Calculated properties

Cu on Ga's site near the interface of amorphous Al2O3 on amorphous InGa3Zn2O8, 0.4 Å into the amorphous InGa3Zn2O8 from interface 1, at a site bonded to 4 O by r²SCAN (remark: one site in one model; one charge is only metastable; the glass itself may hold the carrier; includes a wider rearrangement of the stack) → (+1/0) charge transition level above the a-InGa₃Zn₂O₈ VBM -0.83 eV
N out-diffusion at Si-terminated TaSi₂(10-12), 4.9 N/nm² adlayer (5 per cell), initial state: weakest-bound atom at its most stable site up to 2.15 Å deep, final state: at its most stable surface site, others adsorbed throughout by r2SCAN+rVV10 on rescaled rev-vdW-DF2 geometries (remark: not checked against measurements) → overall classical barrier height (ZPE excluded) 0.56 eV
the reaction SiClF* → SiCl* + F* on NiSi(010) by non-spin-polarized r2SCAN+rVV10//rev-vdW-DF2 in VASP (remark: the same calculation in rev-vdW-DF2 missed its lab check; these minima needn't be the lowest) → forward energy barrier measured from the nearest reactant-side minimum along the reaction path 0.049 eV, E_TS − E(local minimum just after the TS) 0.837 eV
Ru(0001) surface with a 1/4 ML p(2×2) oxygen adlayer in hcp hollow sites, F atom (bonded to C, and to Ru of the surface) of intact adsorbed CH3F, 0.99 nm⁻² coverage by RPBE ΔSCF on r2SCAN+rVV10 geometries (remark: its lab check passed, but had no case like this) → BE(F 1s) relative to the Fermi edge with single-line experimental calibration 686.43 eV
monoclinic HfO2 [P21/c], Nb on Hf's site next to Si on Hf's site, charge -2, spin 1/2, about C1 symmetry, nucleus: O with 3 Hf at 2.07 to 2.15 Å, 6.22 Å from the atom with the most spin by HSE06 (remark: may be spin-contaminated) → net p-electron spin within the atom's projector augmented-wave sphere -0.017 electrons
HfSiO4 [I41/amd], P on Si's site next to a vacancy of Hf, charge 0, spin 1/2, about C1 symmetry, nucleus: Hf with 8 O at 2.10 to 2.27 Å, 4.55 Å from the atom with the most spin by DD-PBE0 on HSE06 geometries (remark: this charge is never the stable one; the isotropic part lacks core polarization) → Hf-177 isotropic HFCC -1.41 MHz, ¹⁷⁷Hf dipolar HFC A_dip (A∥ = A_iso + 2A_dip) -0.05 MHz
bulk Cu₂O crystal [Pn-3m], etch reaction 1/2 Cu2O(s) + HCl(g) + pyridine(g) → CuCl(py)(g) + 0.5 H2O(g) (py = pyridine) by HSE06-D3(BJ)//r2SCAN+rVV10 (remark: only r2SCAN+rVV10 has a lab check's verdict) → ΔE_overall per atom removed -0.37 eV
a single W adatom on Cu(111) with Zr in a quarter of its top layer by transition-state theory on PBEsol with r2SCAN+rVV10's prefactor (remark: not checked against measurements; the adatom is metastable, as it's lower once it enters or rearranges the surface; the added element's arrangement is assumed; only a scale, as the barrier is under 3 kT) → adatom hop rate per path along the easy diffusion direction at 25 °C 3.9e+11 s⁻¹, adatom hop rate per path along the easy diffusion direction at 100 °C 4.9e+11 s⁻¹, adatom hop rate per path along the easy diffusion direction at 250 °C 6.3e+11 s⁻¹, adatom hop rate per path along the easy diffusion direction at 400 °C 7.3e+11 s⁻¹
amorphous 1:4:1 indium-gallium-zinc oxide, Ga atom (neighbours O at 1.88, 1.89 and 1.93 Å; H at 1.53 Å; nearest metal Ga at 2.87 Å; 1.53 Å from the defect) at an O vacancy holding one H (charge -1; as H on metal; the missing O was bonded to 3 Ga; nearest metals Ga at 1.7 Å, Ga at 1.7 Å, Ga at 1.7 Å, Ga at 3.5 Å and Ga at 3.7 Å) by r2SCAN ΔSCF (remark: not checked against measurements; a learned potential made the glass; metals trap two of the electrons, and in HSE06 such forms are almost never as stable as charge +1; without the cell's charged background, about 0.2 eV higher per unit of positive charge) → XPS chemical shift ΔE_b of the Ga 2p level relative to its mean in the defect-free film -0.67 eV
SiH₃SiH₂SiH₂(ads) on Si-terminated t-MoSi₂(112) (I precoverage = 5.6 nm⁻²), surface cell area 1.24 nm² by RPBE//rev-vdW-DF2 (remark: the same calculation in rev-vdW-DF2 missed its lab check on clean surfaces; the surface itself rearranges; the layer rearranges into a higher form than its reference, and a lower one may exist; the search may have missed a lower arrangement of the layer) → formation energy (reference species: SiH₄(g), H₂(g)) 1.69 eV, shift in adsorption energy vs. the clean surface (positive if weaker) 1.88 eV
β-Si3N4 [P63/m], Al on Si's site next to a vacancy of N, on the N site with 3 Si neighbours at a mean 1.73 Å, net spin 0 μB at charge 0 and 1 μB at charge -1 by r²SCAN (remark: such barriers missed their lab check, and real ones can be far lower) → non-radiative electron-capture barrier by Marcus theory, starting from charge state 0 0.26 eV, classical barrier to hole trapping by the defect in charge state -1, from configuration-coordinate curves 1.36 eV, Marcus barrier for hole capture in charge state -1 0.83 eV
hydroxylated α-cristobalite SiO₂(101) (single silanols, 4.9 OH/nm²), band of the B-O stretch of O bonded to B and Si (mixed with the B-O stretch of O bonded to B and Hf; one mode per cell) at the reacting site after the step B-O-H* + HfCl4 → B-O-HfCl3* + HCl (earlier: BCl3 binds at O-H and loses Cl as HCl, then H2O replaces the grafted group's Cl with OH, releasing HCl (twice)), cell area 1.6 nm² by PBEsol (remark: not checked against measurements; the product may have lower forms) → absolute IR intensity A per cell (E-field perpendicular to the surface) 350 km/mol
Ni₂Si (dinickel silicide) [Pnma], Cu diffusion via vacancies, replacing nickel, paired with a nickel vacancy, b the shortest and c the longest axis by PBEsol on r2SCAN geometries (remark: not checked against measurements; activation energies built on it missed their lab check) → migration energy along [010] 1.26 eV, in-plane (100) migration barrier, upper bound 1.29 eV, upper bound on the barrier to 3D long-range migration, E_m 1.49 eV, peak energy of the highest impurity–vacancy exchange step, measured from the most strongly bound impurity–vacancy pair 1.26 eV
isolated Zr adatom at the A-type step (square microfacet) of Ag(111) by PBEsol (remark: the same calculation in r2SCAN+rVV10 missed its lab check on metal adatoms; the adatom is metastable, as it's lower once it enters or rearranges the surface; functionals disagree on its spin) → adsorption energy at the step foot, relative to the free atom (negative = bound) -4.913 eV
C at the Mo(110)/α-quartz SiO₂(0001) coincidence interface with O-terminated SiO₂, areal solute density 1/1.19 nm⁻², commensurate 17:6 surface cells, θ = 4.7°, ε(SiO₂) = -0.9%, -4.3% by RPBE (remark: the same calculation in r2SCAN missed its lab check; an idealized interface, with no sites tried inside the SiO2; the partner has distorted; the conductor would break within itself first; the fracture surfaces are metastable; the bare oxygen-rich face may have a lower form) → Rice-Wang strengthening energy per solute atom (positive = strengthening, negative = embrittling), solute remaining on the Mo surface -0.43 eV
GaN(0001) with three Cl for every four top Ga atoms, one impact of a neutral 25 eV Ar atom, θ_i = 0°, aim point 0.1 Å off the centre of the largest gap between the top atoms, impact parameters 0.89 Å to Ga (0.1 Å below the top) and 0.96 Å to N (0.7 Å below the top), T = 0 K, at the instant of maximum force on the projectile by PBEsol on r2SCAN geometries (remark: not checked against measurements; one trajectory, not a mean) → E_pot − E_pot(slab at rest, projectile at ∞) 11.69 eV
amorphous In-Ga-Zn oxide (In:Ga:Zn = 3:1:2), O atom (neighbours In at 2.11 Å (which has 6 O), In at 2.14 Å (6 O), In at 2.18 Å (6 O), In at 2.43 Å (7 O), Zn at 2.49 Å (5 O)), defect-free, quenched sample 6, 1 eV broadening, energy scale calibrated to ZnO's measured peak by r2SCAN with half a core hole (remark: such values missed their lab check; a learned potential made the glass) → leading-edge position of the O K-edge XAS at σ_abs = 0.25 Mb 531.62 eV, O K-edge XAS centroid (528–548 eV) 538.62 eV, energy position of peak 1 of 2 in the O K-edge X-ray absorption near-edge structure 533.2 eV, energy of the 2nd of 2 peaks in the O K-edge XANES 539.2 eV
LuPdGe [Imm2], r2SCAN-optimized geometry with lattice parameters a < c < b by r2SCAN + spin-orbit coupling → ballistic conductance per unit area across the (111) plane 0.370 ×10¹⁵ S/m²
Ru/Si-terminated CsCl-type RuSi(110) precovered with 7.2 Cl per nm², with SiHCl₃ adsorbed, surface cell area 0.97 nm² by r2SCAN+rVV10//rev-vdW-DF2 (remark: the same calculation in rev-vdW-DF2 missed its lab check on clean surfaces) → adsorption energy (negative values indicate binding) -0.41 eV
bond-breaking step Ir(CH₂CHCH₂)₃* → Ir(CH₂CHCH₂)₂(CH₂CHCH)* + hydrogen adatom on iridium (211) with a preadsorbed CH₂CHCH₂ density of 2.2 nm⁻², surface cell area 1.82 nm² by harmonic transition-state theory on rev-vdW-DF2 (remark: this method missed its lab check on clean surfaces' barriers; may be too fast, as any rise to the separated fragments isn't counted) → log10(k_1/s⁻¹), forward step, T = 200 °C 11.7, log10(k_1/s⁻¹), forward step, T = 300 °C 12.0, log10(k_1/s⁻¹), forward step, T = 400 °C 12.2, log10(reaction probability per collision from the gas) at 300 °C, site blocking by the layer ignored 0.0
individual W adatom on Ti(0001) at +3% (tensile) in-plane biaxial strain by transition-state theory on r2SCAN+rVV10 (remark: not checked against measurements; functionals disagree on its spin; the prefactor is assumed, and may be tenfold off; only a scale, as the barrier is under 3 kT) → adatom hop rate per path along the easy diffusion direction at 250 °C 6.4e+11 s⁻¹, adatom hop rate per path along the easy diffusion direction at 400 °C 1.5e+12 s⁻¹
vapor-phase conversion of Ta(CH₃)₃Cl₂ and Zn(C₂H₅)₂ into Ta(C₂H₅)(CH₃)₂Cl₂ and Zn(C₂H₅)(CH₃) by exchange of ligands by ωB97M-V on a saddle from the learned potential OrbMol-v2 (remark: not checked against measurements; DFT didn't confirm this saddle) → TS electronic energy relative to the isolated reactants (singlet surface, step 1 of 2) 18.2 kJ mol⁻¹
NbB2 [P6/mmm], Au on Nb's site by PBEsol on r2SCAN geometries (remark: not checked against measurements) → dissolution energy of Au with elemental bulk Au and Nb as reference states 5.45 eV
reaction Al(CH3)2(Cp)* → Al(CH3)2* + (Cp)* on Al-terminated Ni2Al3(10-11) by rev-vdW-DF2 → length of the breaking Al-C bond in the transition state 2.75 Å, imaginary frequency of the transition state (magnitude, rigid slab) 78 cm-1, q_Bader(ads) at the TS -1.76 e, ΔZPE‡ (forward) 0.01 eV
gaseous AlH2(OMe), name: dihydrido(methoxo)aluminium by binary-encounter-Bethe (BEB) theory on Hartree-Fock orbitals with an ωB97M-V threshold (remark: this method missed its lab check) → peak value of the total electron ionisation cross-section Q_ion 7.94 Å²
4H-carborundum, Mg_Si–Cᵢ, 4H polytype, charge -2, on the Si site with 4 C at 1.88 to 1.89 Å and the C site with 4 Si at 1.88 to 1.90 Å, atom: Si with 5 C at 1.85 to 1.94 Å, 1.9 Å from the defect by PBEsol ΔSCF on r2SCAN geometries (remark: such values missed their lab check; the frozen core may make Si's shifts 10 to 20% too large) → ΔE_B(Si 2p) relative to the same site in the perfect lattice -1.06 eV, Si 2p core-level shift with respect to the site-averaged pristine bulk value -1.04 eV
reaction Ir(cyclo[CCH2CH2CHCHCH2CH2CH])(EtCp)* → Ir(EtCp)* + cyclo[CCH2CH2CHCHCH2CH2CH]* on Si-terminated IrSi(011) (axes b < a < c) by harmonic transition-state theory on r2SCAN+rVV10//rev-vdW-DF2 (remark: the same calculation in rev-vdW-DF2 missed its lab check on barriers; the barrier may be far too high, as the path may not begin at the reactant's lowest pose) → log10(k_1/s⁻¹), forward step, T = 200 °C -1.6, log10(k_1/s⁻¹), forward step, T = 300 °C 1.0, log10(k_1/s⁻¹), forward step, T = 400 °C 2.9, common logarithm of the rate constant of the back reaction in s⁻¹ per site, at 300 °C and unit coverages -9.3
monoclinic gallium sesquioxide, Li_Ga–Ti_Ga, most favourable atomic arrangement for each defect charge by HSE06 (remark: not checked against measurements) → hydrostatic strain-induced shift in formation energy for charge state q = -1 at ΔV/V = -1.5%, with E_F at the valence band maximum 60 meV, hydrostatic strain-induced shift in formation energy for charge state q = -1 at ΔV/V = +1.5%, with E_F at the valence band maximum -68 meV, formation energy at -2% (001) biaxial strain relative to the unstrained crystal, charge state -1, Fermi level at the valence band maximum 80 meV, formation energy at +2% (001) biaxial strain relative to the unstrained crystal, charge state -1, Fermi level at the valence band maximum -247 meV, formation energy relative to the unstrained crystal at -1% strain under [100] uniaxial stress, charge -1, Fermi energy at the valence band edge 15 meV, formation energy relative to the unstrained crystal at +1% strain under [100] uniaxial stress, charge -1, Fermi energy at the valence band edge -20 meV
CoH(PF₃)₄ on Co/Si-terminated CoSi₂(110) by r2SCAN+rVV10//rev-vdW-DF2 (remark: the same calculation in rev-vdW-DF2 missed its lab check) → adsorption energy (negative values indicate binding) -0.65 eV, formation energy relative to Co(s), HF(g), PH₃(g) and H₂(g) -9.08 eV
amorphous gallium zinc oxide with an atomic Ga:Zn ratio of 2:1, Ga atom (bonded to 4 O; to 5 O without the defect; 2.43 Å from the defect) at an O vacancy (charge +2; the missing O was bonded to 2 Ga and 2 Zn; nearest metals Ga at 2.1 Å, Zn at 2.2 Å, Ga at 2.4 Å, Ga at 3.5 Å and Zn at 3.5 Å) by r²SCAN (remark: not checked against measurements; a learned potential made the glass; includes a lasting rearrangement of the glass; without the cell's charged background, about 0.2 eV higher per unit of positive charge; with the core hole its sign may differ) → initial-state Ga 1s binding energy relative to the average for gallium in the defect-free film 0.22 eV, initial-state ΔBE(Ga 1s) vs. the same atom without the defect 0.01 eV
otherwise clean AlAs(110), reaction H* + H* → H2(g) (recombinative desorption) at two bonded surface atoms (Al-H and As-H), 1.36 nm² supercell by RPBE//r2SCAN+rVV10 (remark: not checked against measurements) → reaction energy to the separated products -0.05 eV, surface reaction energy before desorption of the gaseous product 0.01 eV, energy cost of releasing the product molecule from the surface into the gas phase -0.06 eV
alpha-aluminum(III) oxide [R-3c], Cl_O–Hf_Al, charge +1, spin 1/2, about C1 symmetry, nucleus: Cl with 3 Al at 2.13 to 2.27 Å and 1 Hf at 2.37 Å, part of the defect, 2.37 Å from the atom with the most spin by DD-PBE0 on HSE06 geometries → ³⁵Cl quadrupole coupling constant 14.4 MHz, spin density integrated over the atom's Voronoi cell 0.059 electrons